Calculated properties

| crystal | symmetry | system | functional | remark | result |
|---|---|---|---|---|---|
| LiKPb2Cl6 | R3 | - | DFT-PBEsol | - | hole mass (harmonic mean over directions) 0.914 m_e; median energy of the optical transitions 6.249 eV |
| MoO12W3 | I4mm | at 3 GPa | MS2 | doubtful | hole mass (harmonic mean over directions) 1.596 m_e |
| Hg3PbSeTe3 | Pmm2 | - | DFT (r2SCAN) | doubtful: two programs disagree under PBEsol | hole mass (harmonic mean over directions) 2.196 m_e |
| C7H4Cl2O | P21 | - | r2SCAN+D4 | doubtful | hole mass (harmonic mean over directions) 2.945 m_e |